Calculated properties

Calculations on a surface N atom (bonded to 3 Al, and to Hf of the adsorbate; 0.1 Å above the adsorbate-free surface's top heavy atom) beside intact adsorbed Hf(NEtMe)4 on pristine AlN(10-10) (θ = 0.59 nm⁻²) with r2SCAN on r2SCAN+rVV10 geometries (remark: partly dissociated, with a bond stretched by over 18%; at best metastable, as a reacted form is lower) yield a net Bader charge of the nitrogen atom in the ground state of -2.25 e and a Bader charge of N with the core hole (hole charge included) of -1.70 e.

Calculations on a Zn atom (with a share of the trapped electrons; neighbours O at 1.96 and 1.98 Å; nearest metal Zn at 2.53 Å; 1.5 Å from the defect) at an O vacancy (charge 0; the missing O was bonded to 4 Zn; nearest metals Zn at 1.2 Å, Zn at 1.5 Å, Zn at 2.6 Å, Zn at 3.0 Å and Zn at 3.0 Å) in amorphous indium zinc oxide with an atomic In:Zn ratio of 1:3 with DFT (r2SCAN) (remark: not checked against measurements; a learned potential made the glass; it may ionize in a larger cell; includes a lasting rearrangement of the glass; with the core hole its sign may differ) yield a Zn 1s binding energy shift in the initial-state approximation, relative to the Zn mean in the pristine film of 1.08 eV and a Zn 1s binding energy shift without final-state effects, relative to the same atom in the absence of the defect of 0.97 eV.

With DFT (r2SCAN), we obtain for a Zn atom (bonded to 4 O; 3.58 Å from the defect) at an O vacancy (charge +2; the missing O was bonded to 2 Ga and 1 Zn; nearest metals Zn at 2.8 Å, Ga at 2.9 Å, Ga at 3.0 Å, Zn at 3.0 Å and Ga at 3.3 Å) in amorphous gallium zinc oxide with an atomic Ga:Zn ratio of 1:2 (remark: such values missed their lab check; a learned potential made the glass; includes a lasting rearrangement of the glass) a ⁶⁷Zn quadrupole coupling C_Q (eQV_zz/h) of 29.8 MHz and an asymmetry η_Q of the quadrupole coupling tensor of 0.49.

With r2SCAN-D4//ωB97X-D3(BJ), we obtain for the gas-phase protolysis Pt(CH3)2Cp(OH) + H2O → Pt(CH3)Cp(OH)2 + CH4 (remark: the same calculation in ωB97M-V missed its lab check on activation energies; part of the path wasn't followed, so the barrier may be higher) a ΔH‡(298 K) relative to separated reactants on the singlet surface of 140.6 kJ mol⁻¹.

With transition-state theory on rev-vdW-DF2 on r2SCAN+rVV10 geometries, we obtain for one H2O molecule in amorphous GeS2 network (remark: not checked against measurements; a learned potential made the glass; may hold only below about 10^3 Pa; uncertain by an order of magnitude or more; a real film may be far more permeable; in some cells a lower path may be missing, or what the saddle joins is unconfirmed, or the barrier is only a lower bound for its path, or one of the path's saddles is unconfirmed, so the barrier may be too low, or the top is approximate, as no saddle converged) a common logarithm of the infinite-dilution permeability in mol m⁻¹ s⁻¹ Pa⁻¹ at T = 25 °C (median of 5 supercells) of -16.3.

Calculations on an O atom (bonded to 1 In and 3 Ga; 4.00 Å from the defect) at an O vacancy (charge +2; the missing O was bonded to 2 In and 2 Ga; nearest metals Ga at 2.2 Å, In at 2.4 Å, In at 2.5 Å, Ga at 3.0 Å and Ga at 3.3 Å) in amorphous 2:3:1 indium-gallium-zinc oxide with DFT (r2SCAN) (remark: not checked against measurements; a learned potential made the glass; without the cell's charged background, about 0.2 eV higher per unit of positive charge; with the core hole its sign may differ) yield an O 1s binding energy shift in the initial-state approximation, relative to the O mean in the pristine film of 0.29 eV and an O 1s binding energy shift without final-state effects, relative to the same atom in the absence of the defect of -0.01 eV.

Calculations on the beryllium–silicon complex (Be_C–Si_C) in cubic diamond (carbon) (lowest-energy configuration for each charge state) with hybrid DFT (HSE06) yield an acceptor level (0/−1) above E_v of 3.88 eV, a rate of change with pressure of E_T − E_V for the (0/-1) level of 17 meV/GPa and a pressure coefficient of the depth of the (0/-1) charge transition level below the conduction band edge of -11 meV/GPa.

With PBEsol + harmonic transition-state theory on rescaled r2SCAN geometries and vibrations, we obtain for interstitial fluorine (F_i) diffusion in cobalt disilicide in No. 225 (at 1 bar F2, assuming a dilute solution and no compound formation) (remark: not checked against measurements; reaching this path from the most stable site may cost more; beyond the dilute limit, so only a formal value) a log₁₀ of the permeability Φ (atoms m⁻¹ s⁻¹) at 100 °C of 6.8, a log₁₀ of the permeability Φ (atoms m⁻¹ s⁻¹) at 400 °C of 12.1 and a log₁₀ of the permeability Φ (atoms m⁻¹ s⁻¹) at 800 °C of 14.6.

Calculations on C on O's site with added H near the interface of amorphous Al2O3 on β-Ga2O3(-201) (3.4 Å into the β-Ga2O3 from interface 1) with DFT (r2SCAN) (remark: one site in one model; this method missed its lab check) yield a C-H bond distance, charge state +3 of 1.092 Å, a harmonic C-H stretching-mode wavenumber (q = +3) of 3009 cm⁻¹, an anharmonic ν(C-H), q = +3 of 2879 cm⁻¹, a harmonic C-D stretch wavenumber at charge state +3 of 2210 cm⁻¹ and an anharmonic C-D stretch wavenumber at charge state +3 of 2138 cm⁻¹.

With PBEsol ΔSCF on r2SCAN+rVV10 geometries, we obtain for a Si atom (bonded to 3 H and N, and to O of the surface) of intact adsorbed trisilylamine on bare monoclinic ZrO2(-111) (coverage 0.75 per nm²) (remark: its lab check passed, but had no case like this; at best metastable, as a reacted form is lower) an E_B(Si 2p3/2) (adsorbate-free surface E_vac = 0, calibrated to one experimental line) of 105.61 eV.

With hybrid DFT (HSE06), we obtain for In_Al near the a-Al2O3/a-In3GaZn2O8 interface (2.0 Å from interface 2 in a-Al2O3, coordinated by 4 O) (remark: one site in one model; shallow levels aren't counted) an equilibrium charge state over the entire bandgap of amorphous In3GaZn2O8 of 0.00 e.

With r2SCAN+rVV10//rev-vdW-DF2, we obtain for the reaction NiCl2* → NiCl* + Cl* on Ni-terminated δ-Ni2Si(100) (axes b < a < c) precovered with 22.9 Ni per nm² (1.05 nm² cell) (remark: this method puts whole depositions too far uphill; a bond is so stretched that an adsorbate may be little more than its pieces; may include the slab's own magnetism; an adsorbed state may be short-lived; it may split as it lands) an energy of reaction with all species adsorbed separately of -0.10 eV.

Calculations on thermal-mode ALD Pt on Pt(111) (precursor: Pt(CH2CHCH2)2, co-reactant: HCHO) (doses: 10 Pa for 2 s then 100 Pa for 10 s, with 5 s purges) with a mean-field microkinetic model on rev-vdW-DF2 (worse than guessing on published processes) (remark: this model missed its lab check; the precursor already loosens a ligand as it lands; the model has no sink for the precursor's carbon, so any that stays limits growth; self-limited growth, with solid C favoured; growth that counts as self-limited may still rise with the dose) yield a net growth per cycle (GPC) of Pt at 300 °C of 8.4 atoms/nm².

Calculations on the formation of CH2OH* and H* from CH3OH* on the Ru(0001) slab with Cp preadsorbed at a surface density of 1.9 nm⁻² (supercell area of 1.59 nm²) with harmonic transition-state theory on r2SCAN+rVV10//rev-vdW-DF2 (remark: the same calculation in rev-vdW-DF2 missed its lab check on clean surfaces' barriers) yield a log10 of the forward rate constant in s⁻¹ at 200 °C of 6.1, a log10 of the forward rate constant in s⁻¹ at 300 °C of 7.2, a log10 of the forward rate constant in s⁻¹ at 400 °C of 7.9 and a log10 of the reverse rate coefficient in s⁻¹ per surface site at 300 °C, for unit coverages of the reacting species of 4.5.

Calculations on a bilayer of ZrSSe (Se-Zr-S from the bottom) on SnS2 in AbC BaC stacking (sites lettered from the bottom, anions in capitals, strained to a common lattice) with rev-vdW-DF2 (remark: not checked against measurements) yield an electrostatic potential difference (vacuum above minus vacuum below) of -16.7 mV, an interlayer C-mode frequency (rigid-layer approximation) of 19.0 cm⁻¹ and a wavenumber of the rigid-layer breathing mode of 34.8 cm⁻¹.

Calculations on an In atom (bonded to 6 O; 3.65 Å from the defect) at an O vacancy holding two H (charge 0; as two H on metals; the missing O was bonded to 3 In; nearest metals In at 1.8 Å, In at 2.3 Å, In at 2.4 Å, In at 3.1 Å and In at 3.3 Å) in amorphous indium zinc oxide with an atomic In:Zn ratio of 5:1 with DFT (r2SCAN) (remark: such values missed their lab check, which had only other elements; a learned potential made the glass) yield a C_Q (e²qQ/h) of ¹¹⁵In of 196 MHz and an asymmetry η_Q of the quadrupole coupling tensor of 0.63.

With binary-encounter-Bethe (BEB) theory on Hartree-Fock orbitals with an ωB97M-V threshold, we obtain for gaseous Mg(OH)(dmap) (name: (1-dimethylamino-2-propoxo)(hydroxo)magnesium) (remark: this method missed its lab check) a maximum total electron-impact ionization cross section of 20.3 Å².

With HSE06 on r2SCAN geometries, we obtain for an O atom (bonded to 3 Ga; 3.63 Å from the defect) at interstitial H (charge +1; as a hydroxyl; nearest metals Ga at 2.3 Å, Ga at 2.4 Å, Ga at 2.7 Å, Ga at 2.9 Å and Ga at 3.0 Å) in amorphous Ga-Zn oxide (Ga:Zn = 5:1) (remark: such values missed their lab check; a learned potential made the glass) an oxygen-17 quadrupolar coupling C_Q of 6.81 MHz.

Calculations on the band of the Si-N stretch of NH2 bonded to Si (one mode per cell) at the reacting site before the step N-H* + SiMe3(NMe2) → N-SiMe3* + HNMe2 on alpha-cristobalite SiO2 (101) surface carrying 4.9 × 10¹⁴ NH2/cm² (1.6 nm² surface cell) with DFT (PBEsol) (remark: not checked against measurements; one of several forms of this termination) yield an integrated IR absorption intensity per cell, polarised along the surface normal of 44 km/mol.

Calculations on N on O's site next to a vacancy of Al in θ-Al2O3 in C2/m (charge +1, spin 1/2, on the Al site with 4 O at a mean 1.77 Å and the O site with 3 Al at a mean 1.83 Å, about C1 symmetry) with DD-PBE0 on HSE06 geometries yield a spin population summed over all Al atoms of 0.03 electrons, a spin population summed over all N atoms of 0.74 electrons and a spin population summed over all O atoms of 0.23 electrons.

Calculations on the reaction O-H* + AlCl3 → O-AlCl2* + HCl (first ligand exchange) on hydroxylated beta-Ga2O3 (010) surface with 5.8 terminal and 5.8 bridging OH groups per square nanometre (1.37 nm² supercell) with rev-vdW-DF2//r2SCAN+rVV10 (remark: not checked against measurements) yield a precursor-state adsorption energy before reaction (negative = bound) of -2.15 eV, a reaction energy ΔE, separated reactants → separated products of -1.44 eV, a reaction energy for the lowest-energy site found, between separated reactants and separated products of -2.19 eV, an E_rxn with the gaseous product still adsorbed, relative to the separated reactants of -1.91 eV and an E_des of the gaseous product of 0.47 eV.

Calculations on the etch reaction HfF4(s) + DME(g) → HfF4(DME)(g) (DME = 1,2-dimethoxyethane) of bulk HfF4 in C2/c with rev-vdW-DF2//r2SCAN+rVV10 (remark: only r2SCAN+rVV10 has a lab check's verdict) yield a ΔE_rxn per atom removed (overall reaction) of 0.75 eV.

With binary-encounter-Bethe (BEB) theory on Hartree-Fock orbitals with an ωB97M-V threshold, we obtain for gaseous MnCp(CO)(PH3) (name: carbonyl(cyclopentadienyl)(phosphine)manganese) (remark: not checked against measurements; a ground state's spin is unsure) a maximum total electron-impact ionization cross section of 21.0 Å² and an electron energy at which the ionization cross section peaks of 80 eV.

With r2SCAN on HSE06 geometries, we obtain for the aluminum–fluorine complex (Al_Sn–F_O) in tetragonal rutile tin dioxide (charge +1, spin 1/2, about Cs symmetry, nucleus: Sn with 6 O at 2.02 to 2.24 Å, 2.24 Å from the atom with the most spin) (remark: the isotropic part lacks core polarization) an isotropic ¹¹⁹Sn hyperfine coupling constant A_iso of 93.0 MHz and an anisotropic ¹¹⁹Sn hyperfine coupling constant b (A∥ = a + 2b) of 4.53 MHz.